DFT results

compound	symmetry	case	method	result
C2H12N12O4	C2/c	at 2 GPa	HSE06+D3	theoretical smallest direct gap 3.334 eV
CIF<sub>3</sub> (trifluoroiodomethane)	Cmc2<sub>1</sub>, no. 36	-	HSE06+D3	theoretical smallest direct gap 4.711 eV
LaScAl2O6	Imm2	-	PBEsol	theoretical smallest direct gap 3.699 eV
Sr<sub>3</sub>CaMg<sub>4</sub>O<sub>8</sub>	Pm, no. 6	-	r2SCAN	theoretical smallest direct gap 3.803 eV
Ga2AlB2P5	R3m	+2% uniaxial strain along [0001]	HSE06	theoretical smallest direct gap 1.736 eV
K<sub>2</sub>SnAs<sub>2</sub>	Ibam, no. 72	-	HSE06	theoretical smallest direct gap 1.796 eV
Ca<sub>2</sub>ZrSnS<sub>6</sub>	P2<sub>1</sub>/c, no. 14	-	GLLB-SC	theoretical smallest direct gap 1.719 eV
C3Si	Pmma	+1.5% biaxial strain in the (001) plane	r²SCANh	theoretical smallest direct gap 1.627 eV; energy difference ΔE with respect to the unstrained lattice 6.936 meV/atom; mean biaxial stress (tension positive) 9.303 GPa